DFT results

| Compound | Space group | System | experimental value | Functional | Result |
|---|---|---|---|---|---|
| NiPdSi2 | P21 | - | - | DFT (PBE) | density of states at the Fermi level 0.261 states/eV per atom |
| WAl | Cmme | - | - | DFT (PBEsol) | density of states at the Fermi level 0.580 states/eV per atom; mean Fermi velocity 4.995 10⁵ m/s |
| nitinol (TiNi) | P4/nmm | +3% equibiaxial strain in (001) | - | optB86b-vdW | density of states at the Fermi level 1.398 states/eV per atom; mean Fermi velocity 1.976 10⁵ m/s; energy relative to the unstrained cell 15.96 meV/atom; mean in-plane stress, positive in tension 6.062 GPa |
| tungsten (W) | - | - | shear modulus 148 GPa (drawn), Young's modulus 400 GPa (bulk), C11 523.3 GPa (single crystal, 298 K), C12 198 GPa (bcc) | revPBE | density of states at the Fermi level 0.429 states/eV per atom; mean Fermi velocity 8.041 10⁵ m/s; shear modulus (Hill average) 144.8 GPa; Young's modulus (Hill average) 374.0 GPa; elastic constant C11 506.9 GPa; elastic constant C12 194.7 GPa |
| titanium carbide (TiC) | P63/mmc | P = 10 GPa | - | optB86b-vdW | density of states at the Fermi level 0.142 states/eV per atom |
| Heusler MgNi2In | Fm-3m | +1.5% biaxial strain in the (001) plane, other dimensions held | - | optB88-vdW | density of states at the Fermi level 0.606 states/eV per atom; mean Fermi velocity 5.859 10⁵ m/s; energy relative to the unstrained cell 5.594 meV/atom; mean in-plane stress, positive in tension 3.798 GPa |
| SiSn | Fm-3m | - | - | revPBE | density of states at the Fermi level 0.555 states/eV per atom; mean Fermi velocity 12.55 10⁵ m/s; energy relative to the Cm structure 5.15 meV/atom |
| Ir2TlSi2 | P-3m1 | - | - | TPSS | density of states at the Fermi level 0.265 states/eV per atom |
| In4Sb3I3 | P2/m | - | - | WC | density of states at the Fermi level 0.360 states/eV per atom |
| vanadium disulfide (VS2) | P-3m1 | at the lattice parameters of HfS2 | - | DFT-LDA | density of states at the Fermi level 0.643 states/eV per atom; mean Fermi velocity 1.410 10⁵ m/s; spin polarisation near the Fermi level 84.96 %; largest spin moment on one atom 1.134 μB |
| Te | Pm-3m | - | - | DFT (PBE) | density of states at the Fermi level 0.571 states/eV per atom; mean Fermi velocity 15.63 10⁵ m/s |
| AgIn2N | P4/mmm | - | - | DFT (PBEsol) | density of states at the Fermi level 0.349 states/eV per atom; elastic constant C11 70.41 GPa; elastic constant C12 42.09 GPa; elastic constant C13 33.23 GPa; elastic constant C33 140.4 GPa; elastic constant C44 0.92 GPa |
| W2AlNi | Pmm2 | P = 8 GPa | - | PBE+rVV10L | density of states at the Fermi level 0.983 states/eV per atom; mean Fermi velocity 2.578 10⁵ m/s |
| TaNbN2 | P-6m2 | P = 12 GPa | - | DFT-LDA | density of states at the Fermi level 0.179 states/eV per atom; mean Fermi velocity 4.903 10⁵ m/s |
| cubic perovskite potassium bismuthate | Pm-3m | P = 2 GPa | - | DFT (PBEsol) | density of states at the Fermi level 0.447 states/eV per atom; shear modulus (Hill average) 75.41 GPa; Young's modulus (Hill average) 183.1 GPa; Poisson's ratio (Hill average) 0.214; longitudinal speed of sound in a polycrystal 5.559 km/s; transverse speed of sound in a polycrystal 3.352 km/s |
| WMn | Cmmm | +1.12% shear, axes [100] and [001] | - | DFT-LDA | density of states at the Fermi level 0.913 states/eV per atom; mean Fermi velocity 4.432 10⁵ m/s; spin polarisation near the Fermi level 38.07 %; largest spin moment on one atom 1.283 μB; energy relative to the unstrained cell 0.763 meV/atom; shear stress 1.671 GPa |